Computed values

HSE06 hybrid DFT gives Ti on Hf's site next to Zr on Hf's site in monoclinic HfO2 (P21/c) (charge -2, spin 1, about C1 symmetry, nucleus: Hf with 7 O at 2.05 to 2.25 Å, 4.02 Å from the atom with the most spin) (remark: hardly checked against measurements for such a metal; the isotropic part lacks core polarization) an isotropic ¹⁷⁷Hf hyperfine coupling a of 2.21 MHz and an axial ¹⁷⁷Hf hyperfine coupling b (A∥ = a + 2b) of 0.18 MHz.